MEAM (force field) run on Cr5Co (Cmmm) finished: bulk elastic modulus = 188 GPa
HISS run on (100)-oriented Sr₄Au₂N surface (No. 139), slab thickness = 12.6 Å (remark: doubtful: it includes the strain energy of another functional's geometry) finished: surface energy = 0.47 J/m²